Computed values

HSE06 run on KRb3O2 (#11) finished: calculated electronic band gap = 3.10 eV
HSE06 run on Ta2Hf3Zn2O13 (#1) finished: calculated electronic band gap = 5.01 eV